Computed values

Br in place of one Mo atom 3.1 Å below the Si-terminated tetragonal MoSi2(112) surface, Br relaxes off the site by rev-vdW-DF2 (remark: metastable, as a structure with a displaced host atom lies over 1 eV lower) -> height of Br relative to the top atomic plane of the clean surface -2.33 Å, deviation of the bromine atom from the regular lattice position 0.87 Å, r(Br–nearest Si) 2.42 Å, r(Br–nearest Mo) 2.62 Å, Br Bader charge -0.66 e, maximum host-atom displacement Δr_max 0.77 Å
Br_Al defect 2.1 Å beneath the Al/Ru-terminated (110) surface of RuAl by rev-vdW-DF2 -> height of Br relative to the top atomic plane of the clean surface -2.05 Å, deviation of the bromine atom from the regular lattice position 0.07 Å, r(Br–nearest Ru) 2.51 Å, Br Bader charge -0.21 e, maximum host-atom displacement Δr_max 0.15 Å
Br in place of one Si atom in the top plane of the Si-terminated PtSi(011) surface, axes b < a < c, Br relaxes off the site by rev-vdW-DF2 (remark: metastable, as the impurity lies lower away from the site) -> height of Br relative to the top atomic plane of the clean surface 1.22 Å, deviation of the bromine atom from the regular lattice position 2.14 Å, r(Br–nearest Pt) 2.59 Å, Br Bader charge -0.32 e, maximum host-atom displacement Δr_max 0.29 Å
Br in place of one Al atom 4.9 Å below the Al/Sc-terminated Al3Sc(111) surface by rev-vdW-DF2 -> height of Br relative to the top atomic plane of the clean surface -4.74 Å, deviation of the bromine atom from the regular lattice position 0.26 Å, r(Br–nearest Sc) 2.79 Å, r(Br–nearest Al) 2.94 Å, Br Bader charge -0.94 e, maximum host-atom displacement Δr_max 0.29 Å